Computed values

Within RPBE ΔSCF on r²SCAN+rVV10 geometries, a surface Ru atom (bonded to O and 9 Ru, and to C of the adsorbate; 1.1 Å below the adsorbate-free surface's top heavy atom) beside reacted CF2 (split into CF (on Ru) and F (on Ru)) on O(2×2)/Ru(0001) surface with hcp-site O at 1/4 ML coverage (coverage = 0.99/nm2) (remark: its lab check passed, but had no case like this; other products may be lower) is found to have a core-level Ru 3d5/2 binding energy (from the Fermi level, calibrated to one measured line) of 280.11 eV and a core-level Ru 3d5/2 binding-energy shift (relative to the substrate's own line) of 0.11 eV.